Simulation summary

InGaZnO<sub>4</sub> (amorphous), In atom (with a share of the trapped electrons; neighbours O at 2.07 and 2.19 Å; nearest metal Zn at 2.67 Å; 1.97 Å from the defect) at an O vacancy holding one H (charge -1; as H on metal; the missing O was bonded to 3 In and 1 Zn; nearest metals Zn at 1.6 Å, In at 2.0 Å, In at 2.3 Å, In at 2.5 Å and Ga at 3.6 Å) by LAK ΔSCF on r2SCAN geometries (remark: not checked against measurements; a learned potential made the glass; metals trap two of the electrons, and in HSE06 such forms are almost never as stable as charge +1; without the cell's charged background, about 0.2 eV higher per unit of positive charge) -> core-electron binding energy shift ΔCEBE of In 3d from the In mean in the defect-free film -0.10 eV
In<sub>2</sub>O<sub>3</sub> (amorphous), In atom (neighbours O at 2.08, 2.13, 2.15, 2.18 and 2.20 Å; nearest metal In at 3.25 Å; 2.57 Å from the defect) at interstitial H (charge +1; as a hydroxyl; nearest metals In at 2.6 Å, In at 2.6 Å, In at 2.7 Å, In at 3.1 Å and In at 3.3 Å) by HSE06 ΔSCF on r2SCAN geometries (remark: not checked against measurements; a learned potential made the glass; without the cell's charged background, about 0.2 eV higher per unit of positive charge) -> core-electron binding energy shift ΔCEBE of In 3d from the In mean in the defect-free film 0.12 eV